Simulation summary

ThVO4 [I41/amd]; r²SCAN; calculated lowest direct bandgap 0.45 eV
TiBO3 [C2/c]; r2SCANh; calculated lowest direct bandgap 1.87 eV; density 3.78 g/cc